Calculated properties

crystal	space group	system	theory	workfunction [eV]
Fe4Co3	R-3m	(0001) surface, 5.7 Å film	PBEsol	4.1